Calculated properties

GaPtTi6 (Pm-3) | PET-MAD-S 1.6 (machine-learned potential) | Voigt–Reuss–Hill shear modulus: 51.39 GPa | E_VRH: 136.1 GPa | elastic stiffness c11: 210.6 GPa | elastic stiffness c12: 87.98 GPa | elastic stiffness c44: 45.67 GPa | VRH Poisson's ratio: 0.324
ordered NaAl0.5Ga0.5S2 (I-42m) | WC | Voigt–Reuss–Hill shear modulus: 18.95 GPa | E_VRH: 48.56 GPa | elastic stiffness c11: 50.38 GPa | elastic stiffness c12: 31.57 GPa | elastic stiffness c13: 11.50 GPa